Computed values

| Compound | Symmetry | System | Method | Remark | Result |
|---|---|---|---|---|---|
| ordered Sr$_{0.375}$Ca$_{0.625}$ | Cmmm | substitutional Hf impurity at the Ca site (Hf$_{\mathrm{Ca}}$) (site 2 of 3), on 1 of 20 sublattice sites | r²SCAN | - | density of states N(E) averaged over approximately E$_F$ ± 0.4 eV 1.221 states/eV per atom |
| LaNiSiN | P4/nmm | - | r²SCAN | - | density of states N(E) averaged over approximately E$_F$ ± 0.4 eV 0.436 states/eV per atom |
| TaTi$_5$O$_{12}$ | C2/m | substitutional S impurity at the O site (S$_{\mathrm{O}}$) (site 2 of 5), on 1 of 24 sublattice sites | BEEF-vdW | - | density of states N(E) averaged over approximately E$_F$ ± 0.4 eV 0.507 states/eV per atom |
| Hf3Zr2C3N2 | Cm | S substituting for C (site 1 of 3), 1 in 9 | r²SCAN+SOC | - | density of states N(E) averaged over approximately E$_F$ ± 0.4 eV 0.197 states/eV per atom |
| SrAgGe$_3$ | I4mm | - | r²SCAN | - | density of states N(E) averaged over approximately E$_F$ ± 0.4 eV 0.275 states/eV per atom |
| LaZnIn | P31m | substitutional Cd impurity at the Zn site (Cd$_{\mathrm{Zn}}$) (next to 3 In and 6 La), on 1 of 9 sublattice sites | HSEsol | - | density of states N(E) averaged over approximately E$_F$ ± 0.4 eV 0.513 states/eV per atom |
| Ca$_2$Rh$_3$P | R$\bar{3}$m | - | WC | - | density of states N(E) averaged over approximately E$_F$ ± 0.4 eV 0.517 states/eV per atom |
| LaCoGe | P4/nmm | neutral Ge interstitial, 24-atom cell | r²SCAN | - | density of states N(E) averaged over approximately E$_F$ ± 0.4 eV 0.648 states/eV per atom; spin polarization near E$_F$ 5.84 %; net spin magnetisation per cell 4.017 μ_B; largest local magnetic moment (spin contribution) 1.090 μ_B |
| BaLaTe$_2$ | P4/mmm | neutral La vacancy (V$_{\mathrm{La}}$), 32 atoms/cell | v2-sregTM | doubtful | density of states N(E) averaged over approximately E$_F$ ± 0.4 eV 0.368 states/eV per atom |
| CaZnIn | P31m | substitutional Ni impurity at the Zn site (Ni$_{\mathrm{Zn}}$), on 1 of 9 sublattice sites | HSE06 | - | density of states N(E) averaged over approximately E$_F$ ± 0.4 eV 0.468 states/eV per atom |
| In$_8$N$_3$As$_5$ | I$\bar{4}$m2 | - | r²SCAN+D3(BJ)-ATM | - | density of states N(E) averaged over approximately E$_F$ ± 0.4 eV 0.189 states/eV per atom |
| Sc$_3$Rh$_2$In$_4$ | P$\bar{6}$ | substitutional Al impurity at the In site (Al$_{\mathrm{In}}$) (12-fold site), on 1 of 12 sublattice sites | PBEsol | - | density of states N(E) averaged over approximately E$_F$ ± 0.4 eV 0.547 states/eV per atom |
| Ti$_5$Si$_2$Bi | Fmmm | substitutional As impurity at the Si site (As$_{\mathrm{Si}}$), on 1 of 8 sublattice sites | LDA | - | density of states N(E) averaged over approximately E$_F$ ± 0.4 eV 1.024 states/eV per atom |
| NbPt$_7$ | C2/m | - | r²SCAN | - | density of states N(E) averaged over approximately E$_F$ ± 0.4 eV 0.756 states/eV per atom |
| Mo$_3$B$_2$ | P4/mbm | - | SCAN+rVV10 | - | density of states N(E) averaged over approximately E$_F$ ± 0.4 eV 0.467 states/eV per atom |
| Sc$_2$CuSe | P2$_1$/m | substitutional S impurity at the Se site (S$_{\mathrm{Se}}$), on 1 of 8 sublattice sites | r²SCAN | - | density of states N(E) averaged over approximately E$_F$ ± 0.4 eV 0.634 states/eV per atom |
| Ti$_4$W$_4$C$_5$ | R3m | substitutional Zr impurity at the Ti site (Zr$_{\mathrm{Ti}}$) (3-fold site), on 1 of 8 sublattice sites | HSE06 | - | density of states N(E) averaged over approximately E$_F$ ± 0.4 eV 0.339 states/eV per atom |
| Hf$_2$NiCu$_3$Ga$_2$ | P3m1 | neutral antisite Cu on the Ga sublattice (Cu$_{\mathrm{Ga}}$) (next to 6 Cu), 32 atoms/cell | PBEsol | - | density of states N(E) averaged over approximately E$_F$ ± 0.4 eV 0.483 states/eV per atom |
| ZrTi4N5 | I4/m | P substituting for N (next to 5 Ti and 1 Zr), 1 in 15 | rSCAN | - | density of states N(E) averaged over approximately E$_F$ ± 0.4 eV 0.423 states/eV per atom |
| Mo3Ru | Pm-3n | - | HSEsol | - | density of states N(E) averaged over approximately E$_F$ ± 0.4 eV 0.851 states/eV per atom |
| Fe$_2$Co$_3$Ge | P$\bar{3}$m1 | substitutional Cr impurity at the Fe site (Cr$_{\mathrm{Fe}}$) (site 2 of 3), on 1 of 12 sublattice sites | r²SCAN | - | density of states N(E) averaged over approximately E$_F$ ± 0.4 eV 0.267 states/eV per atom; spin polarization near E$_F$ 31.63 %; net spin magnetisation per cell 63.93 μ_B; largest local magnetic moment (spin contribution) 3.165 μ_B |
| Sn$_2$GeTe$_4$ | P$\bar{1}$ | substitutional Bi impurity at the Sn site (Bi$_{\mathrm{Sn}}$), on 1 of 10 sublattice sites | r²SCAN+rVV10 | - | density of states N(E) averaged over approximately E$_F$ ± 0.4 eV 0.356 states/eV per atom |
| Hf$_2$ZrRu$_9$C$_3$ | P$\bar{3}$m1 | - | PBEsol | - | density of states N(E) averaged over approximately E$_F$ ± 0.4 eV 0.328 states/eV per atom; ΔE$_{mix}$ vs. Pm$\bar{3}$m HfRu$_3$C and Pm$\bar{3}$m ZrRu$_3$C 0.140 meV/atom |
| Co3Ag4Cu5 | P3m1 | - | WC | - | density of states N(E) averaged over approximately E$_F$ ± 0.4 eV 0.590 states/eV per atom; spin polarization near E$_F$ -46.79 %; largest local magnetic moment (spin contribution) 1.726 μ_B |
| LuPd$_2$Si$_2$ | I4/mmm | neutral Pd vacancy (V$_{\mathrm{Pd}}$), 25 atoms/cell | OFR2 | - | density of states N(E) averaged over approximately E$_F$ ± 0.4 eV 0.464 states/eV per atom |
| Hf5TiN6 | P2/m | neutral Ti-on-Hf antisite (site 3 of 3), 24-atom cell | mBEEF | - | density of states N(E) averaged over approximately E$_F$ ± 0.4 eV 0.345 states/eV per atom |
| Sr$_2$Ca$_2$FePtO$_8$ | Amm2 | - | r²SCAN | - | density of states N(E) averaged over approximately E$_F$ ± 0.4 eV 0.255 states/eV per atom; spin polarization near E$_F$ 5.16 %; largest local magnetic moment (spin contribution) 3.348 μ_B |
| MgLa$_2$CBi | P4/mmm | - | PBEsol | - | density of states N(E) averaged over approximately E$_F$ ± 0.4 eV 0.467 states/eV per atom |
| Ta$_2$TiC$_3$ | P$\bar{3}$m1 | substitutional Cl impurity at the C site (Cl$_{\mathrm{C}}$) (site 4 of 4), on 1 of 24 sublattice sites | r²SCAN | - | density of states N(E) averaged over approximately E$_F$ ± 0.4 eV 0.236 states/eV per atom |
| La$_3$GeS$_2$ | P$\bar{3}$m1 | substitutional Sb impurity at the Ge site (Sb$_{\mathrm{Ge}}$), on 1 of 4 sublattice sites | HSE06 | - | density of states N(E) averaged over approximately E$_F$ ± 0.4 eV 0.319 states/eV per atom |
| SrCa$_2$Cr$_3$Ni$_3$P$_6$ | F222 | - | PBEsol | - | density of states N(E) averaged over approximately E$_F$ ± 0.4 eV 0.631 states/eV per atom; ΔE$_{mix}$ vs. I$\bar{4}$m2 SrCrNiP$_2$ and I$\bar{4}$m2 CaCrNiP$_2$ 11.46 meV/atom |
| HfMnPd$_6$ | P6$_3$/mmc | substitutional Fe impurity at the Mn site (Fe$_{\mathrm{Mn}}$), on 1 of 4 sublattice sites | PBEsol | - | density of states N(E) averaged over approximately E$_F$ ± 0.4 eV 0.675 states/eV per atom; spin polarization near E$_F$ 9.54 %; net spin magnetisation per cell 15.53 μ_B; largest local magnetic moment (spin contribution) 3.890 μ_B |